First-principles data

We ran PBE on a slab model of the (101) surface of BaMn2P2 (approx. thickness 11 Å, As instead of the outermost P) and found that its WF is 3.80 eV.

We ran r2SCAN on the (110) surface of RuIr (space group P4/mmm) (9.5 Å film) and found that its WF is 5.26 eV.

We ran PBE on a slab model of the (010) surface of chromium monoarsenide (thickness ≈ 7 Å) and found that its WF is 4.76 eV.

When a slab model of the (11-20) surface of titanium (approx. thickness 9 Å, Al instead of the outermost Ti) is calculated with PBE, the WF is 4.27 eV.

We ran PBEsol on the (010) face of VCr3B3C (space group Amm2) (film 5.9 angstroms in thickness) (remark: doubtful) and found that its WF is 4.57 eV.

When the (110) face of bcc strontium (film 6.6 angstroms in thickness) is calculated with PW91, the WF is 2.58 eV. As measured, Sr (phase not stated) has a work function of 2.59 eV (relatively uncertain value, thermionic emission).

When the (001) face of TiSi2-type titanium digermanide (film 8.7 angstroms in thickness) is calculated with PBEsol, the WF is 4.11 eV.

When the (0001) surface of Mn3Sn (space group P63/mmc) (8.5 Å film) is calculated with r2SCAN (remark: doubtful), the WF is 4.29 eV.

We ran RPBE on the (11-20) surface of Cd2NF (space group R-3m) (5.2 Å film) and found that its WF is 4.06 eV.

When the (100) face of TiCu (space group Pnma) (film 7.8 angstroms in thickness) is calculated with r2SCAN, the WF is 3.56 eV.

When a neutral Sb-on-Te antisite (3-fold site) in a sheet of Sb2Te3 (under -2% of biaxial strain in its plane, 45-atom cell) is calculated with PW91, the WF is 4.87 eV.

When the (110) face of NbZrCN (space group P4/mmm) (film 6.7 angstroms in thickness) is calculated with LDA, the WF is 3.21 eV.

When the (100) surface of HfSiSe (space group P4/nmm) (9.0 Å film) is calculated with r2SCAN, the WF is 4.68 eV.

When the (110) surface of KFe2S3 (space group Cmcm) (6.7 Å film) is calculated with LDA (remark: doubtful), the WF is 3.87 eV.

We ran LDA on the (110) face of HfZrC2 (space group P4/mmm) (film 6.9 angstroms in thickness) and found that its WF is 4.12 eV.

When the (100) face of FeB-type hafnium monosilicide (film 3.4 angstroms in thickness) is calculated with WC, the WF is 3.23 eV.

We ran PBEsol on the (001) surface of In (space group Im-3m) (9.3 Å film) and found that its WF is 3.95 eV. When In (I4/mmm) is measured, the work function is 4.16 eV.

We ran r2SCAN+rVV10 on a two-dimensional crystal of 1T-chromium ditelluride (4L) and found that its WF is 5.49 eV.

When the (110) face of MnFe (space group P4/mmm) (film 5.1 angstroms in thickness) is calculated with PBE (remark: doubtful), the WF is 4.03 eV.

When the (110) face of CoPtNi (space group I4mm) (film 7.4 angstroms in thickness) is calculated with PBEsol, the WF is 5.17 eV.

When a two-dimensional crystal of VPt3Se8 (space group P-3m1) (2L) is calculated with PW91, the WF is 5.22 eV.

We ran PBEsol on the (100) face of iron trigallide (space group P4_2/mnm) (film 9.3 angstroms in thickness) (remark: doubtful) and found that its WF is 4.28 eV.

We ran PBE on the (100) face of Cu2NiSn (space group Pmn2_1) (film 8.5 angstroms in thickness) and found that its WF is 4.49 eV.

We ran PW91 on the (10-10) face of molybdenum monocarbide (space group P6_3/mmc) (film 5.0 angstroms in thickness) and found that its WF is 4.56 eV. Measurements on MoC (phase not stated) find a work function of 3.8 eV.